BaZr$_{x}$Ti$_{1-x}$O$_{3}$ (x = 0.5)/KNbO$_{3}$ on a (001) SrSnO$_{3}$ substrate / a dielectric-dependent hybrid + SOC (remark: this method failed a lab check: barrier for electrons) / barrier height for electrons going from BaZr$_{0.5}$Ti$_{0.5}$O$_{3}$ to KNbO$_{3}$: -1.061 eV
Al$_{x}$Ga$_{1-x}$As (x = 0.6875)/In$_{x}$Al$_{1-x}$P (x = 0.625) on a (110) Al$_{0.875}$Ga$_{0.125}$As substrate / HSE06 + SOC / barrier height for electrons going from Al$_{0.6875}$Ga$_{0.3125}$As to In$_{0.625}$Al$_{0.375}$P: -0.083 eV / barrier height for holes going from Al$_{0.6875}$Ga$_{0.3125}$As to In$_{0.625}$Al$_{0.375}$P: 0.229 eV / calculated E$_{g}$(Al$_{0.6875}$Ga$_{0.3125}$As): 1.968 eV / calculated E$_{g}$(In$_{0.625}$Al$_{0.375}$P): 2.115 eV
Al$_{x}$Ga$_{1-x}$As (x = 0.1875)/GaAs$_{1-x}$P$_{x}$ (x = 0.3125) on a (001) GaAs$_{0.875}$P$_{0.125}$ substrate / HSE06 + SOC / barrier height for electrons going from Al$_{0.1875}$Ga$_{0.8125}$As to GaAs$_{0.6875}$P$_{0.3125}$: 0.040 eV / barrier height for holes going from Al$_{0.1875}$Ga$_{0.8125}$As to GaAs$_{0.6875}$P$_{0.3125}$: 0.021 eV / calculated E$_{g}$(Al$_{0.1875}$Ga$_{0.8125}$As): 1.562 eV / calculated E$_{g}$(GaAs$_{0.6875}$P$_{0.3125}$): 1.622 eV
MgS/ZnS$_{0.6875}$Se$_{0.0625}$Te$_{0.25}$ on a (001) GaAs substrate / HSE06 + SOC / barrier height for electrons going from MgS to ZnS$_{0.6875}$Se$_{0.0625}$Te$_{0.25}$: -0.418 eV / barrier height for holes going from MgS to ZnS$_{0.6875}$Se$_{0.0625}$Te$_{0.25}$: -1.873 eV / calculated E$_{g}$(MgS): 4.534 eV / calculated E$_{g}$(ZnS$_{0.6875}$Se$_{0.0625}$Te$_{0.25}$): 2.244 eV
CdS/Zn$_{0.5625}$Cd$_{0.4375}$Se$_{0.9375}$Te$_{0.0625}$ on a (001) InP substrate / HSE06 + SOC / barrier height for electrons going from CdS to Zn$_{0.5625}$Cd$_{0.4375}$Se$_{0.9375}$Te$_{0.0625}$: 0.252 eV / barrier height for holes going from CdS to Zn$_{0.5625}$Cd$_{0.4375}$Se$_{0.9375}$Te$_{0.0625}$: -0.668 eV / calculated E$_{g}$(CdS): 2.092 eV / calculated E$_{g}$(Zn$_{0.5625}$Cd$_{0.4375}$Se$_{0.9375}$Te$_{0.0625}$): 1.676 eV
In$_{x}$Ga$_{1-x}$Sb (x = 0.1875)/InAs on a (110) GaSb substrate / HSE06 + SOC / barrier height for electrons going from In$_{0.1875}$Ga$_{0.8125}$Sb to InAs: -0.875 eV / barrier height for holes going from In$_{0.1875}$Ga$_{0.8125}$Sb to InAs: 0.677 eV / calculated E$_{g}$(In$_{0.1875}$Ga$_{0.8125}$Sb): 0.452 eV / calculated E$_{g}$(InAs): 0.253 eV
CdTe/MgTe on a (110) CdTe substrate / HSE06 + SOC / barrier height for electrons going from CdTe to MgTe: 0.954 eV / barrier height for holes going from CdTe to MgTe: 0.671 eV / calculated E$_{g}$(CdTe): 1.266 eV / calculated E$_{g}$(MgTe): 2.891 eV